Computed values

At the r2SCAN+rVV10 level, Cl10 Mg1 O6 P4 (P-1, no. 2) shows a number of electrons in occupied 3p states per P atom of 1.3, a centroid of the occupied P 3p PDOS (E_VBM = 0) of -5.15 eV, a number of electrons in occupied 2p states per O atom of 5.0, a centroid of the occupied O 2p PDOS (E_VBM = 0) of -2.43 eV, a number of electrons in occupied 3p states per Cl atom of 5.2 and a centroid of the occupied Cl 3p PDOS (E_VBM = 0) of -2.48 eV.
At the r²SCAN level, Ga1 Sc6 Zn5 (Cmmm, no. 65) shows a magnetization M of 0.00 μB/atom.
At the r2SCAN+U+rVV10 level, Br3 Cl4 Cs1 Mo3 (P-31c, no. 163) shows a Mo-site Vzz of -12.0 ×10²¹ V/m², a (Vxx − Vyy)/Vzz at the Mo site of 0.13, a Mo quadrupolar coupling constant CQ (absolute value) of 6.38 MHz, a maximum molybdenum nuclear quadrupole resonance (NQR) frequency of 1.91 MHz, a Br-site Vzz of 21.0 ×10²¹ V/m² and a (Vxx − Vyy)/Vzz at the Br site of 0.21.
According to r²SCAN, In1 Na4 Np3 S8 (R-3m, no. 166) has a magnetization M of 0.74 μB/atom.
At the r²SCAN level, Ca2NiAl3 (P63/mmc) shows a Bader partial charge averaged over Ca sites of 1.27 e, a Bader partial charge averaged over Ni sites of -1.73 e and a Bader partial charge averaged over Al sites of -0.27 e.
At the r²SCAN level, Fe9 Mo2 Ta1 (R-3m, no. 166) shows an electronic density of states at the Fermi level N(EF) of 0.80 per eV per atom.
At the r²SCAN level, C4H12CaO10 (P-1, no. 2) shows a r²SCAN bandgap excluding SOC of 4.85 eV.
At the r2SCAN+U level, Ca2Fe2Si5O14(OH) (P-1) shows an elastic modulus c44 of 63.1 GPa, an elastic modulus c55 of 50.3 GPa, an elastic modulus c66 of 39.1 GPa, an elastic modulus c14 of 0.5 GPa, an elastic modulus c15 of 23.2 GPa and an elastic modulus c16 of 5.5 GPa.
According to r²SCAN, Mn1 S8 V3 (P6_3mc, no. 186) has a Bader partial charge averaged over Mn sites of 1.33 e, a Bader partial charge averaged over V sites of 1.59 e and a Bader partial charge averaged over S sites of -0.76 e.
At the r²SCAN level, C1 N4 O3 Sc8 (R-3m, no. 166) shows a spectral extent of optical hyperbolicity of 0.00 eV and an absorptive part ε2 of the interband dielectric function averaged from 800 to 2500 nm of 2.2.
At the r²SCAN level, Cu2 In1 Sn1 (Pmm2, no. 25) shows an average Bader volume of Cu of 13.9 Å³, an average Bader volume of In of 21.5 Å³ and an average Bader volume of Sn of 25.1 Å³.
At the r2SCAN+rVV10 level, Cu1 Hg1 S2 Tl1 (P2/c, no. 13) shows a centroid of the occupied Hg 5d PDOS (E_VBM = 0) of -7.34 eV, a number of electrons in occupied 3p states per S atom of 4.8 and a centroid of the occupied S 3p PDOS (E_VBM = 0) of -3.29 eV.